First-principles data

amorphous phase of In-Ga-Zn-O with 10:1:1 cation stoichiometry, In atom (neighbours O at 2.12, 2.14, 2.16, 2.18 and 2.63 Å; H at 1.92 Å; nearest metal Ga at 3.11 Å; 1.92 Å from the defect) at interstitial H (charge -1; as H on metal; nearest metals In at 1.9 Å, In at 2.0 Å, Ga at 2.8 Å, Ga at 3.0 Å and In at 3.1 Å)
functional: LAK on r2SCAN geometries
remark: such values missed their lab check, which had only other elements; a learned potential made the glass; usually not the lowest form at this charge
¹¹⁵In C_Q: -178 MHz
EFG asymmetry parameter η: 0.47

a-InGaZnO4 (low density, 5.53 g/cc), In atom (bonded to 5 O; 2.84 Å from the defect) at interstitial H (charge -1; as a hydroxyl; nearest metals Ga at 2.4 Å, In at 2.6 Å, In at 2.8 Å, Ga at 2.8 Å and In at 2.8 Å)
functional: HSE06 on r2SCAN geometries
remark: such values missed their lab check, which had only other elements; a learned potential made the glass; the structure isn't a minimum in HSE06; metals trap two of the electrons, and in HSE06 such forms are almost never as stable as charge +1; includes a lasting rearrangement of the glass
¹¹⁵In C_Q: 277 MHz

amorphous In2O3, In atom (with a share of the trapped electrons; neighbours O at 2.10, 2.18, 2.19 and 2.25 Å; nearest metal In at 2.83 Å; 3.87 Å from the defect) at interstitial H (charge -1; as a hydroxyl; nearest metals In at 2.6 Å, In at 2.7 Å, In at 2.8 Å, In at 2.8 Å and In at 3.1 Å)
functional: HSE06 on r2SCAN geometries
remark: such values missed their lab check, which had only other elements; a learned potential made the glass; it may ionize in a larger cell; metals trap two of the electrons, and in HSE06 such forms are almost never as stable as charge +1; includes a lasting rearrangement of the glass
¹¹⁵In C_Q: -207 MHz
EFG asymmetry parameter η: 0.79

amorphous phase of In-Ga-Zn-O with 3:2:1 cation stoichiometry, In atom (bonded to 6 O at 2.13 to 2.29 Å), undefected host, quenched structure no. 2
functional: r²SCAN
remark: such values missed their lab check, which had only other elements; a learned potential made the glass
¹¹⁵In C_Q: 141 MHz
EFG asymmetry parameter η: 0.48